Calculated properties

Crystal, Symmetry, Case, Theory, Result, measured
Si₃CGe₂, P3m1, "(11-20) surface plane, 9.1 Å slab", DFT (PBEsol), mean NN distance 2.145 angstrom; height difference between the highest and lowest nuclei in the film 8.656 angstrom; minimum interatomic distance 1.819 angstrom, -
fluorite cadmium(II) fluoride, -, "(110) surface plane, 3.8 Å slab", DFT (PBEsol), mean NN distance 2.218 angstrom; height difference between the highest and lowest nuclei in the film 2.060 angstrom; minimum interatomic distance 2.218 angstrom, -
silicon carbide, P6₃/mmc, "(10-10) surface plane, 7.4 Å slab", DFT (PBEsol), electron work function 6.08 eV, SiC (phase not stated): work function = 4.4 eV
Sc₅InN₆, C2/m, -, DFT (PBEsol), electron effective mass m* 0.31 m_e, -